Computed values

Q: What does RPBE//r2SCAN+rVV10 give for the etch step (*O)SiCl3 + Cl2(g) → *OCl + SiCl4(g) (Cl2 breaking the last Si-O back bond; once the site has reacted with 2 HCl) on α-cristobalite SiO2(101) with a surface Cl concentration of 4.9 × 10¹⁴ atoms/cm² (supercell cross-section 1.63 nm²) (remark: not checked against measurements)?
A: The initial-state adsorption energy E_ad (negative for binding) is 0.13 eV, the relative energy of the separated products (separated reactants = 0) is 0.58 eV, the ΔE (separated reactants → adsorbed products) is 0.71 eV and the desorption energy of the gas-phase product is -0.13 eV.

Q: What does rev-vdW-DF2//r2SCAN+rVV10 give for the etch step (*Si)SiCl3 + Br(g) → *Si• + SiBrCl3(g) (Br• breaking the last Si-Si back bond; once the site has reacted with 2 Cl2) on (2×1)-reconstructed Si(100) carrying one Cl on every dimer atom (1.18 nm^2 surface supercell) (remark: not checked against measurements; includes the strain of a crowded layer; without the halogen atom's spin-orbit coupling)?
A: The binding energy of the reactant on the surface before reaction (negative if bound) is -0.36 eV and the ΔE_r from isolated reactants to desorbed products is -3.64 eV.

Q: What does HSE06-D3(BJ)//r2SCAN+rVV10 with a ωB97M-V cluster correction give for the etch step (*Ge)3GeH + N2O(g) → (*Ge)2GeH-O-*Ge + N2(g) (N2O inserting O into the Ge-Ge back bond) on (111) surface of germanium with every outermost atom terminated by a single hydrogen atom (supercell cross-section 1.25 nm²) (remark: not checked against measurements)?
A: The initial-state adsorption energy E_ad (negative for binding) is -0.15 eV, the relative energy of the separated products (separated reactants = 0) is -2.72 eV, the ΔE (separated reactants → adsorbed products) is -2.83 eV and the desorption energy of the gas-phase product is 0.10 eV.